At the HSE06@PBE level, W2TeO9 (Cmmm) (-1.2% uniaxial strain along [100]) shows a calculated VBM–CBM gap of 2.28 eV.